First-principles data

An In atom (bonded to 6 O; 2.80 Å from the defect) at interstitial H (charge -1; as a hydroxyl; nearest metals Ga at 2.3 Å, Ga at 2.4 Å, In at 2.8 Å, In at 3.0 Å and In at 3.1 Å) in amorphous In-Ga oxide (In:Ga = 3:1) was studied in r²SCAN (remark: not checked against measurements; a learned potential made the glass; it may ionize in a larger cell; metals trap two of the electrons, and in HSE06 such forms are almost never as stable as charge +1; without the cell's charged background, about 0.2 eV higher per unit of positive charge; with the core hole its sign may differ), where its initial-state In 1s binding-energy shift (relative to its element's mean in the defect-free film) equals -0.31 eV and its initial-state In 1s binding-energy shift (relative to the same atom without the defect) equals 0.05 eV.
An In atom (with a share of the trapped electrons; neighbours O at 2.17, 2.20, 2.23, 2.24 and 2.24 Å; nearest metal Zn at 3.17 Å; 2.1 Å from the defect) at an O vacancy (charge 0; the missing O was bonded to 2 In and 2 Zn; nearest metals Zn at 1.7 Å, In at 2.1 Å, In at 2.1 Å, Zn at 2.7 Å and Zn at 3.3 Å) in amorphous In-Zn oxide (In:Zn = 1:2) was studied in r²SCAN (remark: not checked against measurements; a learned potential made the glass; it may ionize in a larger cell; with the core hole its sign may differ), where its initial-state In 1s binding-energy shift (relative to its element's mean in the defect-free film) equals 0.58 eV and its initial-state In 1s binding-energy shift (relative to the same atom without the defect) equals 0.38 eV.
An In atom (neighbours O at 2.11, 2.20, 2.21, 2.25 and 2.40 Å; H at 1.85 Å; nearest metal Ga at 3.16 Å; 1.85 Å from the defect) at interstitial H (charge -1; as H on metal; nearest metals In at 1.8 Å, In at 1.9 Å, In at 2.7 Å, In at 3.0 Å and Zn at 3.2 Å) in amorphous InGaZnO_x (In/Ga/Zn molar ratio 3/2/1) was studied in r²SCAN (remark: not checked against measurements; a learned potential made the glass; usually not the lowest form at this charge; without the cell's charged background, about 0.2 eV higher per unit of positive charge; with the core hole its sign may differ), where its initial-state In 1s binding-energy shift (relative to its element's mean in the defect-free film) equals 0.01 eV and its initial-state In 1s binding-energy shift (relative to the same atom without the defect) equals 0.00 eV.
An In atom (bonded to 4 O; to 5 O without the defect; 2.41 Å from the defect) at an O vacancy holding one H (charge +1; as H on metal; the missing O was bonded to 3 In and 1 Zn; nearest metals Zn at 2.0 Å, In at 2.3 Å, In at 2.4 Å, In at 2.8 Å and In at 2.8 Å) in amorphous InGaZnO_x (In/Ga/Zn molar ratio 5/1/6) was studied in r²SCAN (remark: not checked against measurements; a learned potential made the glass; without the cell's charged background, about 0.2 eV higher per unit of positive charge; with the core hole its sign may differ), where its initial-state In 1s binding-energy shift (relative to its element's mean in the defect-free film) equals 0.27 eV and its initial-state In 1s binding-energy shift (relative to the same atom without the defect) equals 0.31 eV.
Within r²SCAN, an In atom (bonded to 6 O; 3.51 Å from the defect) at an O vacancy holding one H (charge -1; as H on metal; the missing O was bonded to 2 In and 1 Ga; nearest metals Ga at 1.9 Å, In at 2.1 Å, In at 2.3 Å, In at 3.2 Å and Ga at 3.3 Å) in amorphous In-Ga-O with In:Ga = 2:1 (remark: not checked against measurements; a learned potential made the glass; metals trap two of the electrons, and in HSE06 such forms are almost never as stable as charge +1; without the cell's charged background, about 0.2 eV higher per unit of positive charge; with the core hole its sign may differ) is found to have an initial-state In 1s binding-energy shift (relative to its element's mean in the defect-free film) of -0.21 eV and an initial-state In 1s binding-energy shift (relative to the same atom without the defect) of -0.08 eV.
An In atom (with a share of the trapped electrons; neighbours O at 2.07, 2.13 and 2.21 Å; nearest metal In at 2.84 Å; 1.78 Å from the defect) at an O vacancy with one H 4.2 Å away (charge -1; as H on metal; the missing O was bonded to 2 In and 1 Zn; the metals nearest to the vacant site are In at 1.6 Å, In at 1.8 Å, Zn at 2.2 Å, Zn at 2.6 Å and In at 3.4 Å) in InGaZnO4 (amorphous, low density, 5.24 g/cm³) was studied in r²SCAN (remark: not checked against measurements; a learned potential made the glass; metals trap two of the electrons, and in HSE06 such forms are almost never as stable as charge +1; without the cell's charged background, about 0.2 eV higher per unit of positive charge; with the core hole its sign may differ), where its initial-state In 1s binding-energy shift (relative to its element's mean in the defect-free film) equals 0.44 eV and its initial-state In 1s binding-energy shift (relative to the same atom without the defect) equals 0.05 eV.
An In atom (neighbours O at 2.05, 2.12, 2.15, 2.15, 2.25 and 2.28 Å; nearest metal Zn at 3.18 Å) in amorphous In-Zn-O with In:Zn = 5:1 (defect-free, melt-quenched sample 6) was studied in r²SCAN (remark: not checked against measurements; a learned potential made the glass), where its initial-state In 1s binding-energy shift (relative to its element's mean in the defect-free film) equals -0.36 eV.
An In atom (bonded to 6 O; to 5 O without the defect; 3.19 Å from the defect) at interstitial H (charge +1; as a hydroxyl; nearest metals Zn at 2.4 Å, Zn at 2.5 Å, Zn at 2.6 Å, Ga at 2.9 Å and Zn at 3.2 Å) in amorphous InGaZnO_x (In/Ga/Zn molar ratio 2/1/3) was studied in r²SCAN (remark: not checked against measurements; a learned potential made the glass; includes a lasting rearrangement of the glass; without the cell's charged background, about 0.2 eV higher per unit of positive charge; with the core hole its sign may differ), where its initial-state In 1s binding-energy shift (relative to its element's mean in the defect-free film) equals -0.23 eV and its initial-state In 1s binding-energy shift (relative to the same atom without the defect) equals -0.13 eV.
An In atom (neighbours O at 2.05, 2.07, 2.16, 2.19 and 2.29 Å; nearest metal In at 3.16 Å; 1.97 Å from the defect) at an O vacancy (charge +2; the missing O was bonded to 4 In; nearest metals In at 2.0 Å, In at 2.3 Å, In at 2.5 Å, In at 2.6 Å and In at 3.1 Å) in amorphous InGaZnO_x (In/Ga/Zn molar ratio 4/1/1) was studied in r²SCAN (remark: not checked against measurements; a learned potential made the glass; includes a lasting rearrangement of the glass; without the cell's charged background, about 0.2 eV higher per unit of positive charge; with the core hole its sign may differ), where its initial-state In 1s binding-energy shift (relative to its element's mean in the defect-free film) equals 0.36 eV and its initial-state In 1s binding-energy shift (relative to the same atom without the defect) equals 0.50 eV.
An In atom (neighbours O at 2.08, 2.08, 2.12, 2.18 and 2.18 Å; nearest metal In at 3.24 Å; 2.55 Å from the defect) at interstitial H (charge +1; as a hydroxyl; nearest metals In at 2.5 Å, In at 2.6 Å, In at 2.7 Å, In at 2.8 Å and In at 3.0 Å) in amorphous In2O3 was studied in r²SCAN (remark: not checked against measurements; a learned potential made the glass; without the cell's charged background, about 0.2 eV higher per unit of positive charge; with the core hole its sign may differ), where its initial-state In 1s binding-energy shift (relative to its element's mean in the defect-free film) equals 0.25 eV and its initial-state In 1s binding-energy shift (relative to the same atom without the defect) equals 0.23 eV.
Within r²SCAN, an In atom (bonded to 6 O; 2.66 Å from the defect) at interstitial H (charge +1; as a hydroxyl; nearest metals Ga at 2.6 Å, In at 2.7 Å, In at 2.7 Å, Zn at 3.2 Å and Ga at 3.2 Å) in amorphous InGaZnO_x (In/Ga/Zn molar ratio 2/3/1) (remark: not checked against measurements; a learned potential made the glass; includes a lasting rearrangement of the glass; without the cell's charged background, about 0.2 eV higher per unit of positive charge; with the core hole its sign may differ) is found to have an initial-state In 1s binding-energy shift (relative to its element's mean in the defect-free film) of 0.09 eV and an initial-state In 1s binding-energy shift (relative to the same atom without the defect) of 0.08 eV.
Within r²SCAN, an In atom (bonded to 6 O; 3.05 Å from the defect) at an O vacancy holding two H (charge +2; as one H on metal and a hydroxyl; the missing O was bonded to 4 In; nearest metals In at 1.9 Å, In at 2.0 Å, In at 2.4 Å, In at 2.6 Å and In at 3.3 Å) in amorphous In-Zn-O with In:Zn = 2:1 (remark: not checked against measurements; a learned potential made the glass; includes a lasting rearrangement of the glass; without the cell's charged background, about 0.2 eV higher per unit of positive charge; with the core hole its sign may differ) is found to have an initial-state In 1s binding-energy shift (relative to its element's mean in the defect-free film) of 0.10 eV and an initial-state In 1s binding-energy shift (relative to the same atom without the defect) of 0.17 eV.
An In atom (bonded to 5 O; 3.12 Å from the defect) at interstitial H (charge -1; as H on metal; nearest metals Ga at 1.6 Å, Ga at 2.1 Å, In at 3.1 Å, Ga at 3.3 Å and Ga at 3.4 Å) in amorphous InGaZnO_x (In/Ga/Zn molar ratio 1/4/1) was studied in r²SCAN (remark: not checked against measurements; a learned potential made the glass; usually not the lowest form at this charge; includes a lasting rearrangement of the glass; without the cell's charged background, about 0.2 eV higher per unit of positive charge; with the core hole its sign may differ), where its initial-state In 1s binding-energy shift (relative to its element's mean in the defect-free film) equals 0.11 eV and its initial-state In 1s binding-energy shift (relative to the same atom without the defect) equals -0.17 eV.
An In atom (bonded to 7 O; 2.95 Å from the defect) at interstitial H (charge -1; as a hydroxyl; nearest metals Ga at 2.2 Å, Zn at 2.3 Å, In at 2.4 Å, In at 3.0 Å and In at 3.0 Å) in amorphous InGaZnO_x (In/Ga/Zn molar ratio 2/1/1) was studied in r²SCAN (remark: not checked against measurements; a learned potential made the glass; it may ionize in a larger cell; metals trap two of the electrons, and in HSE06 such forms are almost never as stable as charge +1; without the cell's charged background, about 0.2 eV higher per unit of positive charge; with the core hole its sign may differ), where its initial-state In 1s binding-energy shift (relative to its element's mean in the defect-free film) equals 0.35 eV and its initial-state In 1s binding-energy shift (relative to the same atom without the defect) equals 0.20 eV.